[HSE06] InPb2I5 in Fmmm, No. 69, neutral I interstitial, 32-atom supercell: calculated largest eigenvalue gap in the neighborhood of the Fermi level = 1.082 eV, calculated highest occupied to lowest unoccupied eigenvalue gap = 0.000 eV
[r2SCAN] Hf2CSb(11-20) in P6_3/mmc, No. 194, thickness t = 8.4 Å: average DOS within approximately ±0.2 eV of the Fermi level = 0.354 states/eV per atom
[HLE16] Ag3PO4 in R3c: median energy of optical transitions = 10.75 eV
[OFR2] WPt6In in P4/mmm, Sn substituting for In, 1 in 4 (remark: doubtful: it includes the strain energy of another functional's geometry): energy of substitution = 0.62 eV
[AM05] KRbCd2F6 in Fm-3m: largest normal-mode wavenumber at the simulation cell's Brillouin-zone center = 477.2 cm⁻¹
[r²SCAN+rVV10] Pt3TiTeSe7 in Cm, No. 8, 2D form, 1 monolayer (remark: doubtful): electron affinity (EA) = 5.13 eV
[PBEsol] PdZn7 in Fm-3m, No. 225, substitutional Li impurity at the Pd site, 1 of 4 replaced: average DOS within approximately ±0.4 eV of the Fermi level = 0.284 states/eV per atom
[vdW-DF-cx] Ti4Ru5Sn in P4/mmm, No. 123: average DOS within approximately ±0.2 eV of the Fermi level = 0.212 states/eV per atom
[PBEsol] rock-salt scandium nitride: average DOS within approximately ±0.4 eV of the Fermi level = 0.042 states/eV per atom
[PBEsol+DMFT] MgTiFe4 in F-43m, No. 216, substitutional Zn impurity at the Mg site, 1 of 4 replaced: largest persistent d-electron local moment in the paramagnet = 1.215 μ_B, largest instantaneous d-shell magnetic moment = 2.108 μ_B
[HISS+SOC] Be2ZnTe3 in Cc, (010) surface, 18.3 Å film: calculated smallest direct gap = 2.877 eV
[HSE06] ordered CuIn0.5Ga0.5Se2 in I-4, No. 82: B_0 = 26 GPa